Calculations on Sn2SeS (space group No. 26) ((1+1) SL) with DFT-LDA yield a calculated band gap of 0.56 eV.
Calculations on a 2D slab of Bi2Te2Se with HSE06 hybrid DFT yield a calculated band gap of 1.39 eV.